With optB88-vdW, we obtain for HfSSe (space group P3m1, #156) (P3m1 chemical order, 25% hetero-pairs) a volume of 23.6 Å³ per atom.
Calculations on chromic anhydride (space group Ama2, #40) (+1% strain applied along the [100] axis) with r²SCAN+D3(BJ) (remark: doubtful) yield an average nearest-neighbor distance ⟨d_NN⟩ of 1.628 Å and a shortest Cr nearest-neighbour distance of 1.584 Å.
Calculations on cuprite red copper oxide (applied [001]–[110] shear of +2.25%) with DFT (PBEsol) yield an average nearest-neighbor distance ⟨d_NN⟩ of 1.830 Å, a shortest Cu nearest-neighbour distance of 1.829 Å and a maximum distance from Cu to its first-shell neighbors of 1.831 Å.
With GFN1-xTB (tight binding), we obtain for CaF2-type nickel disilicide (applied [001]–[110] shear of +5.4%) a softest optical mode frequency at q = 0 (negative if unstable) of 151.7 cm^-1.
Calculations on ordered MoSe1.5Te0.5 (space group P3m1, #156) (-2.4% (0001) biaxial strain) with PBE+D3(BJ) (remark: doubtful) yield an average electronic part of the relative permittivity of 15.87 and an orientationally averaged refractive index in the long-wavelength limit of 3.984.
With DFT (PBEsol), we obtain for Lu4Ag2LiCuS8 (space group Cm, #8) (-2.25% (001) biaxial strain) a volume of 19.9 Å³ per atom.
Calculations on Mg2CuGeO4 (space group Cm, #8) (+1.5% axial strain along [001] at fixed cross-section) with DFT-LDA yield an electronic DOS in a window of about ±0.2 eV centered on the Fermi energy of 0.339 states/eV per atom.
Calculations on AgLiTa2S6 (space group Cmmm, #65) (under an applied pressure of 3 GPa) with DFT (PBEsol) yield a volume of 18.8 Å³ per atom.
Calculations on ordered Sn0.5Ge0.5O2 (space group P2/c, #13) with SCAN (remark: doubtful) yield a directionally averaged hole effective mass (harmonic mean) of 2.748 m₀.
Calculations on BiTiO3 (space group Pm-3m, #221) (under an applied pressure of 6 GPa) with DFT-LDA yield a computed energy gap of 0.00 eV.
Calculations on SiO2 (space group P6222) (+3% biaxial strain in the (10-10) plane, other dimensions held) with DFT (PBEsol) (remark: doubtful) yield a directionally averaged hole effective mass (harmonic mean) of 2.779 m₀.
With DFT (r2SCAN), we obtain for W2Si3C5 (space group I-4m2, #119) (-3% (001) biaxial strain) a volume of 11.0 Å³ per atom.
Calculations on MgZn2Se3 (space group Pmm2, #25) with DFT (PBE) yield a softest optical mode frequency at q = 0 (negative if unstable) of 41.51 cm^-1.
Calculations on Fe3Co2Mn (space group P4/mmm, #123) (-3% (001) biaxial strain) with DFT (PBEsol) yield a magnetic moment per atom of 1.98 Bohr magnetons per atom.
With PET-OMAD-S (machine-learned potential), we obtain for ordered SnS1.5Te0.5 (space group R-3m, #166) (+2% strain applied along the [11-20] axis) a volume of 25.4 Å³ per atom.
Calculations on RbKBrI (space group P4/mmm, #123) (+2.4% (001) biaxial strain) with PBE+D3 yield a directionally averaged hole effective mass (harmonic mean) of 1.556 m₀.